zinc blende GaSb, hydrogen interstitial (H(i)), charge +1; DFT-PBEsol (remark: its small supercell probably lowers the symmetry; the host's gap nearly or wholly closes in this functional; rough, as an atom is too loosely held to be harmonic); minimum principal value of the onsite force-constant tensor Φii of the hydrogen atom 0.3 eV/Å²; on-site force constant of H along the intermediate principal axis 0.3 eV/Å²; on-site force constant of H along the stiffest direction 11.2 eV/Å²